bcc iron [Im-3m]; r2SCAN; density 7.909 g/cm3; average nearest-neighbor distance ⟨dNN⟩ 2.479 Å; unit-cell parameter a 2.862 Å; mean bond length between the Fe site and its 8 nearest neighbours 2.479 Å [lab value: density = 7.86 g/cm³ (α (bcc)), a = 2.87 Å (approximate)]
Nb2W3S5Se5 [Cm]; PBE+D3(BJ); density 7.508 g/cm3; average nearest-neighbor distance ⟨dNN⟩ 2.463 Å; unit-cell parameter a 12.38 Å; unit cell dimension b 3.282 Å; c-axis lattice parameter 14.72 Å; lattice angle β of the conventional cell 106.9 degrees